{"compound": "O vacancy with added H near the amorphous Al2O3/amorphous SiO2 interface", "system": "1.2 Å into the amorphous Al2O3 from interface 1", "method": "HSE06 hybrid DFT", "remark": "one site in one model; the passivant doesn't stay bonded at the defect; its depth differs with its charge; this method missed its lab check", "isotropic Al-27 hyperfine coupling of the atom with the most spin (charge state +2) [MHz]": 401.2}
{"compound": "oxygen vacancy near the a-Al2O3/a-In3GaZn2O8 interface", "system": "0.4 Å into the amorphous Al2O3 from interface 2, at a site bonded to 2 Al + 2 Zn", "method": "HSE06 hybrid DFT", "remark": "one site in one model; this method missed its lab check", "isotropic Al-27 hyperfine coupling of the atom with the most spin (charge state +1) [MHz]": 608.9}